Simulation summary

When Mn substituting for Cu in Ti2Pt2NiCuAl2 (P-4m2) (1 in 4) is calculated with hybrid DFT (HSE06), the energy of substitution is 1.0 eV.

When antimony-site tin in Ga2YSb (P4/mmm) (1 in 8) is calculated with DFT (PBEsol), the energy of substitution is 0.0 eV.

When tellurium on a lattice site (site 2 of 2) in 4H-germanium (1 in 72) is calculated with r2SCAN+rVV10 (remark: doubtful), the energy of substitution is 1.6 eV.

We ran DFT (PBEsol) on arsenic-site antimony (site 2 of 2) in Y4SiAs2Se (I-4m2) (1 in 8) and found that its energy of substitution is 1.1 eV.